intermetallic La12MgIn3 (P4/mmm); r²SCAN; closest La–La contact distance: 3.55 Å; minimum lanthanum–indium bond distance d_min: 3.58 Å; minimum lanthanum–magnesium bond distance d_min: 3.61 Å